First-principles data

- orthorhombic aluminum molybdate(1 0 0): the study of adsorption in HSE06+D4 (starting from r2SCAN's structures) E_ads of OH (HSE06+D4) 2.24 eV
- SrNdCrO4 [I4mm], (110) surface: the study of adsorption in HSE06+D4 (starting from r2SCAN's structures) E_ads of OH (HSE06+D4) -0.71 eV
- monoclinic magnesium nickel manganese oxide Mg3Ni3MnO8(1 0 -1) [C2/m, monoclinic], slab: large: the study of adsorption in HSE06+D4 (starting from r2SCAN's structures) E_ads of OH (HSE06+D4) -0.61 eV
- triclinic barium bismuth ruthenium oxide Ba3Bi2RuO9(0 1 -1) [P-1, triclinic]: the study of adsorption in HSE06+D4 (starting from r2SCAN's structures) E_ads of OH (HSE06+D4) 0.794 eV
- tetragonal Ti3TcZn2 intermetallic [P4/mmm, tetragonal], (0 0 1) surface plane: the study of adsorption in HSE06+D4 (starting from r2SCAN's structures) E_ads of OH (HSE06+D4) -1.80 eV, HSE06+D4 adsorption energy of chlorine -2.39 eV, HSE06+D4 adsorption energy difference ΔE_Cl* − ΔE_OH* -0.59 eV
- orthorhombic barium tantalum oxide Ba2Ta2O7(1 0 0) [Cmcm, orthorhombic]: the study of adsorption in HSE06+D4 (starting from r2SCAN's structures) E_ads of OH (HSE06+D4) 0.98 eV
- La3YO6 [Ia-3], (111) surface: the study of adsorption in HSE06+D4 (starting from r2SCAN's structures) E_ads of OH (HSE06+D4) 0.89 eV
- layered perovskite KLaTiO4(0 0 1): the study of adsorption in HSE06+D4 (starting from r2SCAN's structures) E_ads of OH (HSE06+D4) 2.438 eV
- trigonal magnesium zinc oxide Mg2ZnO3(10-12) [P-3m1, trigonal]: the study of adsorption in HSE06+D4 (starting from r2SCAN's structures) E_ads of OH (HSE06+D4) 2.02 eV
- Zn3V2TeO10 [P21/c], (010) surface: the study of adsorption in HSE06+D4 (starting from r2SCAN's structures) E_ads of OH (HSE06+D4) 1.77 eV
- hexagonal calcium palladium phosphide Ca2Pd6P3(10-10) [P-62m, hexagonal]: the study of adsorption in HSE06+D4 (starting from r2SCAN's structures) E_ads of OH (HSE06+D4) -1.24 eV, HSE06+D4 adsorption energy of oxygen -1.08 eV, HSE06+D4 adsorption energy difference ΔE_O* − ΔE_OH* 0.17 eV
- rock-salt nickel oxide(1 0 0), slab: large: the study of adsorption in HSE06+D4 (starting from r2SCAN's structures) E_ads of OH (HSE06+D4) 1.83 eV
- monoclinic dysprosium niobate(0 1 0) [C2/c, monoclinic]: the study of adsorption in HSE06+D4 (starting from r2SCAN's structures) E_ads of OH (HSE06+D4) 2.106 eV
- La2Ni2Cd [Cmmm], (010) surface: the study of adsorption in HSE06+D4 (starting from r2SCAN's structures) E_ads of OH (HSE06+D4) -1.76 eV, HSE06+D4 adsorption energy of chlorine -2.78 eV, HSE06+D4 adsorption energy difference ΔE_Cl* − ΔE_OH* -1.02 eV
- orthorhombic bismuth ruthenium oxide Bi3RuO7(0 1 1) [C222_1, orthorhombic]: the study of adsorption in HSE06+D4 (starting from r2SCAN's structures) E_ads of OH (HSE06+D4) 0.20 eV